Simulation summary

| formula | space group | case | functional | remark | ¹⁷O principal hyperfine coupling constant (smallest in magnitude) [MHz] | intermediate-magnitude principal value of the ¹⁷O hyperfine tensor [MHz] | ¹⁷O principal hyperfine coupling constant (largest in magnitude) [MHz] | core contribution to the ¹⁷O Fermi contact term [MHz] |
|---|---|---|---|---|---|---|---|---|
| monoclinic HfO2 | P2_1/c | (Nb_{Hf} + Lu_{Hf}) complex, charge -1, spin 1/2, about C1 symmetry, nucleus: O with 3 Hf at 2.11 to 2.27 Å and 1 Nb at 2.21 Å, 2.21 Å from the atom with the most spin | HSE06 | - | 3.07 | 4.67 | -5.95 | 1.21 |
| α-Al2O3 | R-3c | Mg on Al's site next to Y on Al's site, charge +2, spin 3/2, about C1 symmetry, nucleus: O with 3 Al at 1.89 to 2.14 Å, with the most spin | HSE06 | - | 20.0 | 20.3 | -92.5 | 31.8 |
| quartz (SiO2) | P3_221 | (Zr_{Si} + Ge_{Si}) complex, charge -1, spin 1/2, about C1 symmetry, nucleus: O with 1 Ge at 1.80 Å and 1 Zr at 1.92 Å, 1.8 Å from the atom with the most spin | HSE06 | a lower, rearranged state exists | -6.54 | -6.76 | -19.5 | 2.85 |
| m-ZrO2 | - | (Ta_{Zr} + Ca_{Zr}) complex, charge 0, spin 1/2, about C1 symmetry, nucleus: O with 3 Zr at 2.06 to 2.23 Å, 2.61 Å from the atom with the most spin | HSE06 | this charge is never the stable one | -3.03 | -3.55 | -40.3 | 10.4 |
| bixbyite In2O3 | - | (Zn_{In} + N_{O}) complex, charge +1, spin 1/2, on the In site with 6 O at a mean 2.19 Å, about C1 symmetry, nucleus: O with 1 Zn at 2.02 Å and 3 In at 2.13 to 2.24 Å, 3.16 Å from the atom with the most spin | HSE06 | - | -5.85 | -6.01 | -16.8 | 2.79 |
| hafnium zirconium oxide HfZrO4 | Pc | (W_{Hf} + Si_{Hf}) complex, polar orthorhombic phase, Hf and Zr in alternate (001) planes, charge 0, spin 1, about C1 symmetry, nucleus: O with 1 W at 1.97 Å and 2 Zr at 2.01 to 2.11 Å, 1.97 Å from the atom with the most spin | HSE06 | - | 2.56 | -3.70 | 7.35 | 1.88 |
| B1 MgO | - | Tc_{Mg} defect, charge +3, spin 1, about D4h symmetry, nucleus: O with 1 Tc at 1.93 Å and 5 Mg at 2.18 to 2.36 Å, 1.93 Å from the atom with the most spin, mean of 4 alike | HSE06 | - | 3.50 | 6.56 | -14.6 | 2.78 |